Computed values

We ran DFT (PBEsol) on SrSnO2 (space group Pmmn) and found that its softest optical mode frequency at q = 0 (negative if unstable) is 44.10 cm⁻¹.
When RhCu5 (space group R32) is calculated with PET-OMAD-S (machine-learned potential), the G_H is 51.70 GPa, the isotropic Young's modulus in the Voigt–Reuss–Hill (VRH) scheme is 140.9 GPa, the elastic stiffness coefficient c11 is 249.1 GPa, the elastic stiffness coefficient c12 is 155.6 GPa, the elastic stiffness coefficient c13 is 110.0 GPa and the elastic stiffness coefficient c33 is 293.6 GPa.
When BaLaZn4 (space group P6/mmm) is calculated with PET-OMat-S (machine-learned potential), the elastic stiffness coefficient c44 is 6.01 GPa, the Poisson's ratio ν_H in the Hill approximation is 0.348, the longitudinal wave speed c_L in a polycrystal is 2.951 km s⁻¹, the isotropic aggregate V_S is 1.426 km s⁻¹ and the θ_D from the mean sound velocity is 161.1 K.
We ran rSCAN on AlSiP (space group P3m1) and found that its atomic volume is 20.5 A^3/atom.
We ran DFT (PBEsol) on HfK2O6Te (space group Fm-3m) and found that its m_e* is 0.43 m₀.
When V2CAl (space group R-3m) is calculated with r2SCAN meta-GGA, the atomic volume is 12.1 A^3/atom.
We ran DFT (PBEsol) on Ge2MgO6Zn (space group R3) and found that its static dielectric constant ε_0 is 13.0.
We ran PBEsol+U on Li3O4U (space group I4/mmm) and found that its atomic volume is 10.5 A^3/atom.